Computed values

Compound  Case  Method  Remark  Binding energy (positive if bound) relative to a free H atom and a free OH radical (charge 0 before and after) [eV]  Binding energy (positive if bound) relative to a free H atom and a free OH radical (Fermi level at the VBM of Si) [eV]  Binding energy (positive if bound) relative to a free H atom and a free OH radical (Fermi level at mid-gap of Si) [eV]  Binding energy (positive if bound) relative to a free H atom and a free OH radical (Fermi level at the CBM of Si) [eV]
O vacancy with added H and OH near the interface of SiO2 on Si(001) (model 3)  at a depth of 5.6 Å in amorphous SiO2 from interface 1  HSE06  one site in one model; a lower structure may be missing; not checked against measurements  7.49  7.49  7.49  7.49